{"compound": "CrB-type HfAl", "method": "r2SCAN+rVV10", "net magnetic moment [μB/atom]": 0.0}